r²SCAN run on MoSi2 (space group I4/mmm), cleavage through a sheet of Cr on Mo sites in the (001) plane, C11b structure, 2.44 Cr per nm² or 1 per 4 primitive cells of the plane, neutral cell, cut between atomic planes 1.33 Å apart, with Si outermost on both sides (remark: not checked against measurements) finished: change in relaxed cleavage energy per chromium atom (energy of segregation from the crystal to the cleaved surface, negative means embrittlement) = -0.17 eV, relative change in relaxed W_sep vs. the pure crystal = -1.4 %, energy per unit cross-sectional area to cleave into two relaxed surfaces = 4.86 J/m^2